Simulation summary

RPBE run on cubic Mg2Ge finished: elastic constant C33 = 103 GPa, elastic constant C44 = 39.6 GPa, elastic constant C66 = 39.6 GPa; vs expt.: C44 = 46.5 GPa
optB86b-vdW run on BaFe2Se3 [Pnma, No. 62] (remark: in its own antiferromagnetic order) finished: net moment = 0.00 μB/atom
optB86b-vdW run on tetragonal TiRh finished: net moment = 0.00 μB/atom
MS2 run on LiYF4 [I41/a, No. 88] finished: energy of formation = -3.76 eV/atom
revPBE+D3 run on olivine-type LiNiPO4 (remark: D3 may have made this false; the highest of several in any direction) finished: LO phonon at Γ = 1126 cm⁻¹
DD-r2SCANH with spin-orbit coupling run on Cs2NaBiCl6 [Fm-3m, No. 225], on the r2SCAN+rVV10 structure finished: calculated least direct gap = 5.52 eV
PBE0 run on B3 AlP finished: static permittivity = 9.2; vs expt.: static permittivity = 9.8 (zincblende, 298 K)
vdW-DF-cx run on Ti2Ag [I4/mmm, No. 139] finished: lattice constant a = 2.901 Å, lattice constant c = 11.872 Å; vs expt.: a = 2.95 Å (MoSi2 type (C11b))
r2SCAN run on EuIrGe3 [I4mm] finished: spin moment of Eu = 6.75 μB
optB88-vdW run on rutile-type MnF2 (remark: in its own antiferromagnetic order) finished: net moment = 0.00 μB/atom
SCAN run on NaLiHSiB3O8 [P21/c] finished: energy of formation = -2.54 eV/atom
PBEsol run on Co2Al5 [P63/mmc, No. 194] finished: lattice constant a = 7.609 Å, lattice constant c = 7.521 Å; vs expt.: a = 7.671, c = 7.62 Å (hexagonal)